Calculated properties

* Sc2NiAl4Ge2 (space group I4/mmm): HSE06 electronic DOS in a window of about ±0.2 eV centered on the Fermi energy 0.278 states/eV per atom
* TiVS3 (space group P21/m), Sb on the S site (Sb_S) (4-fold site), on 1 of 18 sublattice sites: LDA electronic DOS in a window of about ±0.4 eV centered on the Fermi energy 0.661 states/eV per atom
* K2HgTe2 (space group C2/m), (010) surface, 10.6 Å film: r2SCAN+D3(BJ)-ATM EA 2.70 eV
* MgFeAlO4 (space group Imma), neutral Fe-on-Mg antisite, 28-atom cell: r2SCAN average outward relaxation of the first-neighbor shell around the defect -0.009 Å, largest atomic shift in the host crystal 0.038 Å
* NdCoSi3 (space group I4mm): HSE06 theoretical VBM–CBM gap 0.00 eV
* In2Ga4Te3S3, sheet: HSE06 (remark: doubtful) EA 3.84 eV
* In2Ga2S3Te (space group P3m1), Br on the S site (Br_S) (site 1 of 3), on 1 of 12 sublattice sites: r2SCAN+D3(BJ) (remark: doubtful) substitution energy E_sub 0.94 eV
* Ta4Nb2Al7 (space group R3m): r2SCAN electronic DOS in a window of about ±0.4 eV centered on the Fermi energy 0.570 states/eV per atom, ΔE_mix vs. R-3m Ta6Al7 and R-3m Nb6Al7 1.276 meV/atom
* LiGeBiTe3 (space group P3m1), neutral Te-on-Bi antisite, 24-atom cell: PBEsol theoretical largest energy gap near the Fermi level 0.250 eV, theoretical occupied-unoccupied gap 0.000 eV
* CaFe2BiO6 (space group R3), Mn substituting for Fe (site 2 of 2), 1 in 8: HSE06 total spin moment m_s of the cell 35 μB, max. atomic spin moment m_s 3.954 μB
* VFe4AlSi2 (space group R-3m), (11-20) surface, 3.9 Å film: r2SCAN (remark: doubtful) surface energy γ 2.19 J/m^2
* Pd (space group Fm-3m), Ti substituting for Pd, 1 in 27: MACE-MPA-0 (machine-learned potential) substitution energy E_sub -3.06 eV
* Ta2NbMoCo2 (space group Fmm2): AM05 electronic DOS in a window of about ±0.4 eV centered on the Fermi energy 0.970 states/eV per atom
* AgZn2GaSe4 (space group Pm), Ge on the Ga site (Ge_Ga), on 1 of 4 sublattice sites: LDA (remark: doubtful: the moment doesn't fit the electron count, so bands are partly filled on this k-mesh) total spin moment m_s of the cell 0.782 μB, max. atomic spin moment m_s 0.131 μB
* MgGaNO (space group Pca21), (100) facet, thickness t = 14.0 Å: r2SCAN theoretical lowest direct band-gap energy E_dir 2.226 eV
* Ta3W2 (space group I4/mmm), Re on the W site (Re_W), on 1 of 10 sublattice sites: r2SCAN+SOC (remark: doubtful: it includes the strain energy of another functional's geometry) substitution energy E_sub -1.03 eV